crystal; symmetry; case; method; remark; result
monoclinic HfO2; P2_1/c, No. 14; Li in an interstitial position adjacent to a Si dopant on a Hf site (Li_i–Si_Hf), charge 0, spin 1/2, about C1 symmetry, nucleus: O with 1 Li at 2.04 Å and 3 Hf at 2.10 to 2.15 Å, 2.87 Å from the atom with the most spin; PBEsol on HSE06 geometries; this charge is never the stable one; "¹⁷O isotropic hyperfine coupling constant -30.9 MHz; anisotropic part b of the ¹⁷O hyperfine interaction (A∥ = a_iso + 2b) -5.09 MHz; ¹⁷O CQ 1.06 MHz; net unpaired spin inside the atomic Voronoi polyhedron 0.045 electrons"
monoclinic ZrO2; -; H in an interstitial position adjacent to a Sc dopant on a Zr site (H_i–Sc_Zr), charge -1, spin 1/2, about C1 symmetry, nucleus: O with 4 Zr at 2.14 to 2.29 Å, 2.21 Å from the atom with the most spin; PBEsol on HSE06 geometries; this charge is never the stable one; "¹⁷O isotropic hyperfine coupling constant 1.72 MHz; anisotropic part b of the ¹⁷O hyperfine interaction (A∥ = a_iso + 2b) -5.16 MHz; ¹⁷O CQ -0.49 MHz; net unpaired spin inside the atomic Voronoi polyhedron 0.058 electrons"
bixbyite Y2O3; -; native O interstitial adjacent to a Hf dopant on an Y site (O_i–Hf_Y), charge 0, spin 1/2, on the Y site with 6 O at a mean 2.28 Å, about C1 symmetry, nucleus: O with 1 Hf at 2.14 Å and 3 Y at 2.22 to 2.34 Å, 2.51 Å from the atom with the most spin; DD-PBE0 on HSE06 geometries; this charge is never the stable one; "¹⁷O isotropic hyperfine coupling constant -3.61 MHz; anisotropic part b of the ¹⁷O hyperfine interaction (A∥ = a_iso + 2b) -3.27 MHz; ¹⁷O CQ -1.85 MHz; net unpaired spin inside the atomic Voronoi polyhedron 0.015 electrons"
monoclinic Ga2O3; -; Hf dopant on a Ga site adjacent to a Fe dopant on a Ga site (HfGa–FeGa), charge +1, spin 5/2, on the Ga site with 6 O at a mean 2.00 Å and the Ga site with 6 O at a mean 2.00 Å, about C1 symmetry, nucleus: O with 1 Ga at 1.85 Å, 1 Fe at 2.01 Å and 1 Hf at 2.01 Å, 2.01 Å from the atom with the most spin; r2SCAN on HSE06 geometries; in a test radical the isotropic part was over 25% off the all-electron value; "¹⁷O isotropic hyperfine coupling constant -13.9 MHz; anisotropic part b of the ¹⁷O hyperfine interaction (A∥ = a_iso + 2b) -2.20 MHz"
alpha-quartz SiO2; P3_221, No. 154; Cu in an interstitial position adjacent to a Sn dopant on a Si site (Cu_i–Sn_Si), charge 0, spin 1/2, about C1 symmetry, nucleus: O with 1 Si at 1.61 Å, 1 Cu at 1.97 Å and 1 Sn at 2.10 Å, 2.1 Å from the atom with the most spin; DD-PBE0 on HSE06 geometries; this charge is never the stable one; "¹⁷O isotropic hyperfine coupling constant -13.0 MHz; anisotropic part b of the ¹⁷O hyperfine interaction (A∥ = a_iso + 2b) -1.30 MHz; net unpaired spin inside the atomic Voronoi polyhedron 0.005 electrons"
alpha-Al2O3; R-3c, No. 167; Sc dopant on an Al site (ScAl), charge -1, spin 1/2, about C1 symmetry, nucleus: O with 3 Al at 1.81 to 1.95 Å and 1 Sc at 2.19 Å, 2.19 Å from the atom with the most spin, the 2nd highest in isotropic coupling's size of 3 such; HSE06; -; "¹⁷O isotropic hyperfine coupling constant -7.13 MHz; anisotropic part b of the ¹⁷O hyperfine interaction (A∥ = a_iso + 2b) -1.69 MHz; ¹⁷O CQ 2.93 MHz; EFG asymmetry parameter η 0.73; net unpaired spin inside the atomic Voronoi polyhedron 0.021 electrons; site-projected net spin of s character (PAW sphere) 0.001 electrons"
cassiterite (SnO2); -; Sc dopant on a Sn site (ScSn), charge 0, spin 1/2, about Cs symmetry, nucleus: O with 2 Sn at 2.16 to 2.18 Å and 1 Sc at 2.26 Å, with the most spin; PBEsol on HSE06 geometries; -; "¹⁷O isotropic hyperfine coupling constant -15.7 MHz; anisotropic part b of the ¹⁷O hyperfine interaction (A∥ = a_iso + 2b) -60.5 MHz; ¹⁷O CQ -3.17 MHz; net unpaired spin inside the atomic Voronoi polyhedron 0.425 electrons"
HfZrO4; Pc; N on O's site next to Y on Hf's site, polar orthorhombic phase, Hf and Zr in alternate (001) planes, charge +3, spin 1/2, on the O site with 2 Hf and 1 Zr at a mean 2.11 Å, about C1 symmetry, nucleus: O with 1 N at 1.33 Å, 2 Zr at 2.24 to 2.27 Å and 1 Hf at 2.70 Å, 1.33 Å from the atom with the most spin; PBEsol on HSE06 geometries; -; "¹⁷O isotropic hyperfine coupling constant -10.4 MHz; anisotropic part b of the ¹⁷O hyperfine interaction (A∥ = a_iso + 2b) -35.8 MHz; ¹⁷O CQ -10.7 MHz; net unpaired spin inside the atomic Voronoi polyhedron 0.207 electrons"
tetragonal TiSrO3; -; Ru dopant on a Ti site (RuTi), charge +1, spin 3/2, about C1 symmetry, nucleus: O with 1 Ru at 1.91 Å, 1 Ti at 2.06 Å and 2 Sr at 2.68 Å, 1.91 Å from the atom with the most spin; HSE06; some of the distortion may be the host's own; "¹⁷O isotropic hyperfine coupling constant -3.74 MHz; anisotropic part b of the ¹⁷O hyperfine interaction (A∥ = a_iso + 2b) 4.92 MHz; ¹⁷O CQ -4.40 MHz; EFG asymmetry parameter η 0.03; net unpaired spin inside the atomic Voronoi polyhedron 0.162 electrons; site-projected net spin of s character (PAW sphere) 0.002 electrons"
tetragonal GeO2; -; Mo dopant on a Ge site (MoGe), charge +1, spin 1/2, about D2h symmetry, nucleus: O with 3 Ge at 1.85 to 1.92 Å, 4.5 Å from the atom with the most spin, mean of 4 alike; r2SCAN on HSE06 geometries; in a test radical the isotropic part was over 25% off the all-electron value; "¹⁷O isotropic hyperfine coupling constant -1.09 MHz; anisotropic part b of the ¹⁷O hyperfine interaction (A∥ = a_iso + 2b) -0.47 MHz"
magnesium oxide (MgO); Fm-3m, No. 225; Na dopant on a Mg site adjacent to a Ga dopant on a Mg site (NaMg–GaMg), charge -1, spin 1/2, about C2v symmetry, nucleus: O with 4 Mg at 2.02 to 2.12 Å, 1 Ga at 2.09 Å and 1 Na at 2.23 Å, 2.09 Å from the atom with the most spin, mean of 2 alike; PBEsol on HSE06 geometries; this charge is never the stable one; "¹⁷O isotropic hyperfine coupling constant -103 MHz; anisotropic part b of the ¹⁷O hyperfine interaction (A∥ = a_iso + 2b) -9.41 MHz; ¹⁷O CQ -2.57 MHz; net unpaired spin inside the atomic Voronoi polyhedron 0.068 electrons"
wurtzite ZnO; P6_3mc, No. 186; N dopant on an O site adjacent to a Cu dopant on a Zn site (NO–CuZn), charge -1, spin 1/2, about C3v symmetry, nucleus: O with 4 Zn at 1.95 to 2.01 Å, 3.8 Å from the atom with the most spin, mean of 6 alike; HSE06; -; "¹⁷O isotropic hyperfine coupling constant 1.00 MHz; anisotropic part b of the ¹⁷O hyperfine interaction (A∥ = a_iso + 2b) -0.15 MHz; ¹⁷O CQ 0.50 MHz; EFG asymmetry parameter η 0.41; net unpaired spin inside the atomic Voronoi polyhedron -0.001 electrons"